Simulation summary

ωB97M-V/SMD//B3LYP-D4 predicts that Ti-O scission by HO2⁻(aq) (no O-O scission in the anion, TiO2 modeled as the cluster Ti(OH)3-OTi(OH)3) (3 additional explicit H₂O, etchant at 1 mol L⁻¹, path starting with binding of the new group at the metal center) (remark: this method missed its lab check; the metal has fewer neighbors than in many solids, so may react far more easily than its film; the metal may hold too few waters; ωB97M-V's barriers on metals are below measured ones; forms with a further bridge, which can be much lower, were left out) has a Gibbs energy barrier at 25 °C (largest rise from the reactants or any minimum reached first) of 33.6 kJ/mol and a log10 of the Eyring rate per bond in s⁻¹ (25 °C, 1 mol/L of etchant) of 6.9.
ωB97M-V/SMD//B3LYP-D4 predicts that the aqueous cleavage of the B-O bond of B(OH)F-OSi(OH)3 (a cluster model of borosilicate glass) by HO2⁻ (keeping its O-O bond) (associative attack at 1 molar etchant, with 3 more water molecules included explicitly) (remark: this method missed its lab check) has a Gibbs energy barrier at 25 °C (largest rise from the reactants or any minimum reached first) of 80.9 kJ/mol and a log10 of the Eyring rate per bond in s⁻¹ (25 °C, 1 mol/L of etchant) of -1.4.
ωB97M-V/C-PCM//B3LYP-D4 gives F⁻-mediated splitting of Al(NH2)2(NH3)-NHAl(NH2)2(NH3) (AlN model cluster) at its Al–N bond under aqueous conditions (+3 explicit H₂O, c(etchant) = 1 mol/L, metal first coordinates the entering group, alternative to the most favorable path found) (remark: this method missed its lab check; the metal has fewer neighbors than in many solids, so may react far more easily than its film; the metal may hold too few waters; ωB97M-V's barriers on metals are below measured ones; forms with a further bridge, which can be much lower, were left out) a Gibbs energy barrier at 25 °C (largest rise from the reactants or any minimum reached first) of 70.1 kJ/mol.
ωB97M-V/C-PCM//B3LYP-D4 gives HF-induced splitting of Si(OH)2F-OSiH3 (SiO2 model cluster) at its Si–O bond under aqueous conditions (associative attack at 1 molar etchant, with 6 more water molecules included explicitly) (remark: this method missed its lab check) a Gibbs energy barrier at 25 °C (largest rise from the reactants or any minimum reached first) of 45.6 kJ/mol and a log10 of the Eyring rate per bond in s⁻¹ (25 °C, 1 mol/L of etchant) of 4.8.
DLPNO-CCSD(T)/CBS//B3LYP-D4 plus ωB97M-V/SMD solvation gives the aqueous cleavage of the Si-O bond of Si(OH)3-OH by water (helped by HF) (3 further explicit waters, etchant at 1 mol/L, associative path) (remark: this method missed its lab check) a Gibbs energy barrier at 25 °C (largest rise from the reactants or any minimum reached first) of 88.5 kJ/mol and a log10 of the Eyring rate per bond in s⁻¹ (25 °C, 1 mol/L of etchant) of -2.7.
ωB97M-V/SMD//B3LYP-D4 gives OH⁻-mediated Al–N bond scission in the AlN model cluster Al(NH2)2(NH3)-NHAl(NH2)2(NH3) in water (extra explicit H2O: 3, etchant: 1 mol/L, reaction type: hydrolysis) (remark: this method missed its lab check; a structure keeps a stray imaginary mode; the metal has fewer neighbors than in many solids, so may react far more easily than its film; the metal may hold too few waters; ωB97M-V's barriers on metals are below measured ones; forms with a further bridge, which can be much lower, were left out) a Gibbs energy barrier at 25 °C (largest rise from the reactants or any minimum reached first) of 36.0 kJ/mol and a log10 of the Eyring rate per bond in s⁻¹ (25 °C, 1 mol/L of etchant) of 6.5.
PBE0-D3(BJ)/SMD//B3LYP-D4 gives the aqueous cleavage of the Si-Si bond of SiH(OH)2-SiH3 (a cluster model of silicon) by water (helped by NH3) (3 further explicit waters, etchant at 1 mol/L, an alternative to the lowest path found, associative path) (remark: this method missed its lab check) a Gibbs energy barrier at 25 °C (largest rise from the reactants or any minimum reached first) of 49.7 kJ/mol.
ωB97M-V/SMD//B3LYP-D4 predicts that the aqueous-phase reaction of OH⁻ with Si(OH)3-SiH2F (Si cluster model) that breaks the Si-Si bond (associative attack at 1 molar etchant, with 3 more water molecules included explicitly) (remark: this method missed its lab check) has a Gibbs energy barrier at 25 °C (largest rise from the reactants or any minimum reached first) of 45.0 kJ/mol, a log10 of the Eyring rate per bond in s⁻¹ (25 °C, 1 mol/L of etchant) of 4.9 and a log10 of the second-order Eyring rate constant per bond in L mol⁻¹ s⁻¹ (25 °C, dilute limit) of 8.3.
LC-ωPBE-D3(BJ)/SMD//B3LYP-D4 gives the aqueous cleavage of the Y-O bond of YF2(H2O)-OY(OH)2(H2O) (a cluster model of Y2O3) by HF with H3O⁺ (3 further explicit waters, etchant at 1 mol/L, its parts already together, a path on which the metal first binds the new group) (remark: this method missed its lab check; the metal has fewer neighbors than in many solids, so may react far more easily than its film; the metal may hold too few waters; ωB97M-V's barriers on metals are below measured ones; forms with a further bridge, which can be much lower, were left out) a Gibbs energy barrier at 25 °C (largest rise from the reactants or any minimum reached first) of 42.8 kJ/mol and a log10 of the Eyring rate per bond in s⁻¹ (25 °C, 1 mol/L of preassociated etchant) of 5.3.
ωB97M-V/C-PCM//B3LYP-D4 predicts that the aqueous oxidation of the Si-Sb bond of Si(OH)3-SbH2 (a cluster model of antimony-doped silicon) by HO2⁻ (explicit solvation by 3 extra waters, 1 molar etchant, oxidation in more than one elementary step) (remark: this method missed its lab check) has a Gibbs energy barrier at 25 °C (largest rise from the reactants or any minimum reached first) of 35.3 kJ/mol and a log10 of the Eyring rate per bond in s⁻¹ (25 °C, 1 mol/L of etchant) of 6.6.
LC-ωPBE-D3(BJ)/SMD//B3LYP-D4 predicts that the aqueous oxidation of the Ge-Si bond of GeH2-Si on an edge of a ten-atom cage cut from silicon and capped with H, as on a (100) face, with Si elsewhere (a cluster model of SiGe) by peracetic acid (3 additional explicit water molecules, 1 M etchant, single-step oxidation, alternative to the lowest pathway found) (remark: this method missed its lab check; ωB97M-V's barriers for Ge and SiGe are far above those from measured etch rates) has a Gibbs energy barrier at 25 °C (largest rise from the reactants or any minimum reached first) of 138.8 kJ/mol.
ωB97M-V/C-PCM//B3LYP-D4 predicts that NH2O⁻-mediated Si–Ge bond scission in the SiGe model cluster SiH3-GeH3 in water (associative attack at 1 molar etchant, with 3 more water molecules included explicitly) (remark: this method missed its lab check; ωB97M-V's barriers for Ge and SiGe are far above those from measured etch rates) has a Gibbs energy barrier at 25 °C (largest rise from the reactants or any minimum reached first) of 43.4 kJ/mol and a log10 of the Eyring rate per bond in s⁻¹ (25 °C, 1 mol/L of etchant) of 5.2.
ωB97M-V/SMD//B3LYP-D4 gives the attack of HF in water that splits the Al–N bond of [Al(OH)3–NH2]⁻ (an anionic cluster modeling AlN in an alkaline environment) (3 additional explicit H₂O, etchant at 1 mol L⁻¹, path starting with binding of the new group at the metal center) (remark: this method missed its lab check; the metal has fewer neighbors than in many solids, so may react far more easily than its film; the metal may hold too few waters; ωB97M-V's barriers on metals are below measured ones) a Gibbs energy barrier at 25 °C (largest rise from the reactants or any minimum reached first) of 13.0 kJ/mol.
ωB97M-V/C-PCM//B3LYP-D4 gives the aqueous cleavage of the Si-C bond of Si(OH)F2-CH2SiH3 (a cluster model of SiC or SiCO) by F⁻ with NH4⁺ (explicit solvation by 3 extra waters, 1 molar etchant in preassociated form, associative channel) (remark: this method missed its lab check; B3LYP-D4 and ωB97M-V disagree, so the saddle may be misplaced) a Gibbs energy barrier at 25 °C (largest rise from the reactants or any minimum reached first) of 136.2 kJ/mol and a log10 of the Eyring rate per bond in s⁻¹ (25 °C, 1 mol/L of preassociated etchant) of -11.1.
LC-ωPBE-D3(BJ)/SMD//B3LYP-D4 gives the HCl-mediated oxidation of the Si-H linkage of cluster SiH2(GeH3)-H (SiGe model) by H2O2 in H2O (3 extra explicit H2O, preassociated etchant at 1 mol/L, concerted oxidation) (remark: this method missed its lab check) a Gibbs energy barrier at 25 °C (largest rise from the reactants or any minimum reached first) of 164.4 kJ/mol and a log10 of the Eyring rate per bond in s⁻¹ (25 °C, 1 mol/L of preassociated etchant) of -16.0.
r2SCAN-D4/SMD//B3LYP-D4 predicts that neutral aqueous hydrolysis of Si(OH)2F–OSi(OH)3 (a cluster mimicking SiO2) at the Si–O bond (A-type (associative) path, +1 explicit H2O, neat water) (remark: this method missed its lab check) has a Gibbs energy barrier at 25 °C (largest rise from the reactants or any minimum reached first) of 68.4 kJ/mol and a log10 of the Eyring rate per bond in s⁻¹ (25 °C, in pure water) of 0.8.